Simulation summary

At the scalar-relativistic ωB97M-V level, the selenium–cesium neutral-atom pair in isolation (lowest electronic state found, relative to the separate atoms) (remark: not checked against measurements) shows an interaction energy at a separation of 2.2 Å of 0.567 eV, an interaction energy at a separation of 2.4 Å of -1.215 eV and an interaction energy at a separation of 2.6 Å of -2.108 eV.